| Compound | Symmetry | Case | Method | Result | expt. |
|---|---|---|---|---|---|
| La3Mg4Sb5O21 | No. 5 | - | r²SCAN | D_calc 5.81 g/cm3; energy above the convex hull of competing phases 48 meV atom⁻¹; E_coh 5.19 eV per atom | - |
| BeAlAsTe | No. 31 | - | r2SCAN+rVV10 | D_calc 4.39 g/cm3; energy above the convex hull of competing phases 9 meV atom⁻¹; E_coh 3.82 eV per atom | - |
| lithium bromide | No. 216 | - | r²SCAN | D_calc 2.89 g/cm3; energy above the convex hull of competing phases -919 meV atom⁻¹; E_coh 3.19 eV per atom | LiBr (Fm-3m): cohesive energy = 149.7 kcal/mol (298 K); LiBr (rock-salt, Fm-3m): density = 3.46 g/cm³ |
| MAX-phase chromium germanium carbide | - | spin-unpolarized | r²SCAN | D_calc 7.13 g/cm3; E_coh 4.55 eV per atom; density of states at the Fermi level 0.846 per eV per atom | Cr2GeC (P63/mmc): density = 6.88 g/cm³ (theoretical density from lattice parameters) |
| BaFe2O3(OH)2·7H2O | No. 2 | - | r2SCAN+U+rVV10 | D_calc 2.63 g/cm3; energy above the convex hull of competing phases 53 meV atom⁻¹ | - |
| La2MgTe4 | I212121 | no spin | r2SCAN+rVV10 | D_calc 6.11 g/cm3; E_coh 4.47 eV per atom | - |
| niobium tetrafluoride | No. 139 | - | r2SCAN+rVV10 | D_calc 4.29 g/cm3; E_coh 5.31 eV per atom | density = 4.01 g/cm³ (tetragonal, 298 K) |
| CuHgS4 | P-4 | - | r2SCAN+rVV10 | D_calc 5.31 g/cm3; E_coh 2.92 eV per atom | - |
| Sr3VSb3 | No. 2 | - | r²SCAN | D_calc 4.88 g/cm3; energy above the convex hull of competing phases 71 meV atom⁻¹; E_coh 3.49 eV per atom; density of states at the Fermi level 0.15 per eV per atom | - |
| CrGeI4 | No. 10 | - | r2SCAN+rVV10 | D_calc 5.13 g/cm3; energy above the convex hull of competing phases 79 meV atom⁻¹; E_coh 2.70 eV per atom | - |
| Ca5VP4 | No. 2 | - | r²SCAN | D_calc 2.47 g/cm3; energy above the convex hull of competing phases 101 meV atom⁻¹; E_coh 4.03 eV per atom; density of states at the Fermi level 0.12 per eV per atom | - |
| MoSbO5 | Pc | - | r2SCAN+rVV10 | D_calc 5.63 g/cm3; energy above the convex hull of competing phases 21 meV atom⁻¹; E_coh 5.14 eV per atom | - |
| hafnium dinitride | No. 140 | - | r²SCAN | D_calc 11.74 g/cm3; energy above the convex hull of competing phases 495 meV atom⁻¹; E_coh 6.28 eV per atom; density of states at the Fermi level 0.11 per eV per atom | - |
| CoO | Fm-3m | - | r2SCAN+U | D_calc 6.43 g/cm3; energy above the convex hull of competing phases 8 meV atom⁻¹ | CoO (halite, Fm-3m): density = 6.45 g/cm³ (calculated from molar volume) |
| Sr4N2S | No. 62 | - | r²SCAN | D_calc 4.29 g/cm3; E_coh 4.03 eV per atom | - |
| Be3CrN4 | No. 31 | - | r²SCAN | D_calc 3.42 g/cm3; energy above the convex hull of competing phases 133 meV atom⁻¹; E_coh 5.10 eV per atom | - |
| Sc3Ge | Cmcm | - | r²SCAN | D_calc 3.88 g/cm3; E_coh 4.55 eV per atom; density of states at the Fermi level 0.549 per eV per atom | - |
| RuSbTe4 | No. 1 | - | r2SCAN+rVV10 | D_calc 7.13 g/cm3; energy above the convex hull of competing phases 52 meV atom⁻¹; E_coh 3.46 eV per atom; density of states at the Fermi level 0.11 per eV per atom | - |
| anti-Ruddlesden-Popper Ca4Sb2O | - | - | r2SCAN+rVV10 | D_calc 3.95 g/cm3; energy above the convex hull of competing phases -74 meV atom⁻¹; E_coh 4.35 eV per atom | - |
| TaCrC | No. 123 | - | r²SCAN | D_calc 11.36 g/cm3; energy above the convex hull of competing phases 50 meV atom⁻¹; E_coh 6.76 eV per atom; density of states at the Fermi level 0.17 per eV per atom | - |
| Mn2W2O9 | No. 59 | - | r²SCAN | D_calc 5.72 g/cm3; energy above the convex hull of competing phases 148 meV atom⁻¹; E_coh 5.78 eV per atom | - |
| Nb2WCoB3 | No. 63 | - | r²SCAN | D_calc 10.12 g/cm3; energy above the convex hull of competing phases 11 meV atom⁻¹; E_coh 6.94 eV per atom; density of states at the Fermi level 0.43 per eV per atom | - |
| hydrogen silsesquioxane | No. 150 | - | r²SCAN | D_calc 1.65 g/cm3; energy above the convex hull of competing phases 29 meV atom⁻¹; E_coh 5.13 eV per atom | H2Si2O3 (R-3): density = 1.88 g/cm³ (293 K) |
| Ba4PbC3 | No. 12 | - | r²SCAN | D_calc 5.03 g/cm3; energy above the convex hull of competing phases 17 meV atom⁻¹; E_coh 4.57 eV per atom | - |